Calculated properties

According to rev-vdW-DF2, HfNbMo2C4 [Pmm2] has a theoretical bandgap energy of 0.00 eV.